DFT results

| compound | space group | case | functional | remark | result | experimental value |
|---|---|---|---|---|---|---|
| Sr$_3$Ba$_{12}$PTe$_{14}$ | Fmm2, orthorhombic | - | HSE06 | doubtful: the cells may be in different spin or electronic states, so their differences needn't come from the stated change | calculated largest energy gap near the Fermi level 1.892 eV | - |
| GaCd$_2$AgS$_4$ | Pmn2$_1$, orthorhombic | - | RS-DDH | - | calculated largest energy gap near the Fermi level 2.409 eV; calculated energy gap between occupied and unoccupied states 2.409 eV | optical gap 2.15 eV (orthorhombic, 300 K) |
| Zn2SiO4 | I-42d | Fe substituting for Zn, 1 in 12 | HISS | - | calculated largest energy gap near the Fermi level 3.792 eV; calculated energy gap between occupied and unoccupied states 3.792 eV; net spin magnetic moment per cell 4 Bohr magnetons; largest atomic spin magnetic moment 3.514 Bohr magnetons | undoped Zn2SiO4 (willemite, R-3): band gap 5.4 eV |
| HgCd$_3$Mg$_2$Te$_6$ | P3m1, trigonal | indium incorporated on the mercury sublattice (In$_\text{Hg}$), 1 in 4 | HSE06 | doubtful | calculated largest energy gap near the Fermi level 1.072 eV; net spin magnetic moment per cell 0.000 Bohr magnetons; largest atomic spin magnetic moment 0.000 Bohr magnetons | - |
| Tl$_3$BS$_3$ | P2$_1$/m, monoclinic | - | CAM-B3LYP | - | calculated largest energy gap near the Fermi level 3.894 eV; calculated energy gap between occupied and unoccupied states 3.894 eV | - |
| AgLaSrSTe$_2$ | Cmcm, orthorhombic | antimony incorporated on the tellurium sublattice (Sb$_\text{Te}$), 1 in 12 | HSE06 | doubtful | calculated largest energy gap near the Fermi level 0.769 eV; net spin magnetic moment per cell 1 Bohr magnetons; largest atomic spin magnetic moment 0.359 Bohr magnetons | - |
| NaP$_4$N$_7$ | C2/c, monoclinic | - | PBEsol+D3(BJ) | - | calculated largest energy gap near the Fermi level 4.232 eV; calculated energy gap between occupied and unoccupied states 4.232 eV | - |
| ZnBr2 | - | sheet | HISS | - | calculated largest energy gap near the Fermi level 5.441 eV; calculated energy gap between occupied and unoccupied states 5.441 eV | - |